Task: estimate the r2SCAN meta-GGA result for an In atom (bonded to 5 O; to 6 O without the defect; 2.56 Å from the defect) at an O vacancy (charge +2; the missing O was bonded to 1 In, 1 Ga and 2 Zn; nearest metals Zn at 1.9 Å, Zn at 2.2 Å, Ga at 2.4 Å, In at 2.6 Å and Zn at 3.1 Å) in amorphous In-Ga-Zn oxide (In:Ga:Zn = 5:1:6) (remark: not checked against measurements; a learned potential made the glass; without the cell's charged background, about 0.2 eV higher per unit of positive charge; with the core hole its sign may differ).
Answer: initial-state ΔBE(In 1s) vs. the In mean in the defect-free film 0.01 eV and initial-state In 1s core-level binding energy shift relative to the same atom in the defect-free structure 0.09 eV

Task: estimate the TASK result for interstitial oxygen near the interface between amorphous SiO2 and the underlying amorphous InGaZnO4 (5.7 Å into the amorphous InGaZnO4 from interface 1, bonded to 1 In + 1 O + 1 Zn at charge +2, bonded to 2 Ga + 1 In + 1 Zn at charge -2) (remark: one site in one model; includes a wider rearrangement of the stack; the defect moves or rebonds away from this site; not converged with the cell's size; its depth differs with its charge; the same calculation in HSE06 missed its lab check).
Answer: effective correlation energy U for defect charge q = -1 -0.36 eV

Q: What does PBEsol ΔSCF on r²SCAN+rVV10 geometries give for a C atom (bonded to 3 H and In; C-In 2.21 Å; one of 2 alike) of intact adsorbed InMe3 on β-Si3N4(10-10) with 4.5 NH2 and 4.5 NH per nm² (coverage 0.76 per nm²) (remark: its lab check passed, but had no case like this)?
A: The C 1s core-level binding energy (CLBE, from the surface's pre-adsorption vacuum level, aligned to one measured peak) is 287.74 eV.

Q: What does r2SCAN meta-GGA give for a Ga atom (neighbours O at 1.79, 1.84, 1.84 and 1.89 Å; nearest metal Ga at 3.00 Å; 3.64 Å from the defect) at an O vacancy (charge +2; the missing O was bonded to 1 Ga and 3 Zn; nearest metals Zn at 1.7 Å, Ga at 2.3 Å, Ga at 2.6 Å, Zn at 2.8 Å and Zn at 2.8 Å) in a-In–Ga–Zn–O with cation ratio In:Ga:Zn = 1:3:6 (remark: such values missed their lab check; a learned potential made the glass; includes a lasting rearrangement of the glass)?
A: The C_Q(⁷¹Ga) is 15.9 MHz and the quadrupole asymmetry parameter η is 0.21.

Task: estimate the r²SCAN + harmonic transition-state theory result for chlorine hopping between interstitial positions in trigonal W2C in P-31m (in the fastest direction, within the (001) plane, under 1 bar of Cl2, as if the solution stayed dilute and no compound formed) (remark: not checked against measurements; reaching this path from the most stable site may cost more).
Answer: log10 permeability in atoms/(m·s) at 100 °C -71.7, log10 permeability in atoms/(m·s) at 400 °C -32.2 and log10 permeability in atoms/(m·s) at 800 °C -13.8

Task: estimate the r2SCAN meta-GGA result for an extra He atom in amorphous WSi2 (in one cell, at the highest saddle of the easiest endless path, with nearby atoms W 2.05, Si 2.21, Si 2.36 Å away) (remark: a learned potential made the glass; no mode is imaginary here, as the unstable one also moves the host).
Answer: He vib. freq. (lowest of 3, fixed host) 278 cm⁻¹, second-highest of the three vibrational frequencies of He in the frozen host 470 cm⁻¹ and helium vibrational wavenumber in the fixed host (highest of three modes) 609 cm⁻¹

Task: estimate the r²SCAN+rVV10 result for a N3≡Ga• dangling bond near the HfO2/GaN(0001) interface (0.7 Å into the GaN from interface 1, the Ga face, (0001), of GaN against HfO2, total charge 0, reaction: Ga• + H2O → Ga-OH + H) (remark: one path at one site in one model; the released atom ends up bonded, not free; a doubtful saddle; no saddle lies above both ends; not checked against measurements).
Answer: ETS relative to neutral DB + H2O(g) -0.07 eV

Q: What does LAK on r²SCAN geometries give for an O atom (bonded to 1 In and 3 Zn at 1.93 to 2.11 Å) in amorphous ternary oxide containing indium and zinc in a mole ratio of 1 to 2 (defect-free, quenched sample 4) (remark: such values missed their lab check; a learned potential made the glass)?
A: The ¹⁷O quadrupolar coupling constant C_Q is 2.67 MHz.

Q: What does r²SCAN+rVV10 give for orthorhombic antipolar ZrO2 (space group No. 61, Pbca) containing strontium on 6.25% and tantalum on 12.5% of its cation sites (stress-free, one quasi-random Zr26Ta4Sr2O64 cell)?
A: The effective coordination of Ta atoms is 6.5, the average first-shell bond length of Ta is 2.045 Å, the effective coordination of Zr atoms is 6.7, the average first-shell bond length of Zr is 2.148 Å, the effective coordination of Sr atoms is 6.8 and the average first-shell bond length of Sr is 2.395 Å.

Q: What does r2SCAN meta-GGA give for Cd in solid solution in hexagonal TaN in P-62m (rich limits set by the pure elements or spontaneous vacancies, ignoring other compounds) (remark: this method missed its lab check; may not be converged with the cell's size; this route is in doubt)?
A: The activation energy for Ta-vacancy-mediated diffusion at equilibrium under Ta-rich conditions, referenced to the most stable site is 7.19 eV and the Q (V_Ta mechanism, equilibrium, N-rich, from the most stable site) is 4.49 eV.

Task: estimate the r2SCAN meta-GGA result for N on O's site near the interface of SiO2 on the polar faces of Al0.25Ga0.75N (1.2 Å into the amorphous SiO2 from interface 2, the N face, (000-1), of Al0.25Ga0.75N against SiO2, at a site bonded to 2 Si) (remark: one site in one model; shallow levels aren't counted; includes a wider rearrangement of the stack).
Answer: thermodynamically stable charge state for EF at the Al0.25Ga0.75N valence band maximum 2 e and q(EF = E_CBM), Al0.25Ga0.75N -1 e

Q: What does r²SCAN-D4//ωB97X-D3(BJ) give for the pre-reactive complex for the protonolysis reaction MoO(CH3O)2Cl2 + CH3OH → MoO(CH3O)3Cl + HCl in the gas phase (singlet) (remark: not checked against measurements)?
A: The relative enthalpy at 298 K (vs. separated reactants) is -44.5 kJ mol⁻¹.

Task: estimate the harmonic transition-state theory on optB88-vdW//rev-vdW-DF2 result for CH3OH* → CH3* + OH* on CO/Mo(110) (CO precoverage = 12.5 nm⁻²) (1.12 nm² cell) (remark: the same calculation in rev-vdW-DF2 missed its lab check on clean surfaces' barriers).
Answer: log10 k_fwd (s⁻¹) at 200 °C 0.4, log10 k_fwd (s⁻¹) at 300 °C 2.7, log10 k_fwd (s⁻¹) at 400 °C 4.2, log10 of the reverse rate coefficient in s⁻¹ per surface site at 300 °C, for unit coverages of the reacting species -1.2 and log10 of the probability of reaction per impinging gas molecule at 300 °C, provided the layer does not block it -11.6

Task: estimate the HISS result for Sc_Zr in baddeleyite (ZrO2) (net spin 1 μB at charge 0 and 0 μB at charge -1) (remark: the same atoms are lower as another defect; such barriers missed their lab check, and real ones can be far lower).
Answer: classical activation energy for electron capture at charge 0, from the CC diagram 2.41 eV

Q: What does r²SCAN (VASP) give for lanthanum on a gold site at a coherent twin boundary (CTB) on (111) in cubic Au in Fm-3m (remark: this method missed its lab check)?
A: The Δγ per 1% of sites (dilute random solution estimate) is -1.1 mJ/m².

Q: What does r²SCAN on HSE06 geometries give for W on In's site next to Zn on Ga's site in InGaZnO4 in P2/m (Ga and Zn ordered in rows, charge +1, spin 1/2, on the In site with 6 O at a mean 2.19 Å, about C1 symmetry, nucleus: Zn with 5 O at 1.96 to 2.25 Å, part of the defect, 3.68 Å from the atom with the most spin)?
A: The CQ(⁶⁷Zn) is 19.4 MHz and the Voronoi atomic spin population ρ is 0.000 electrons.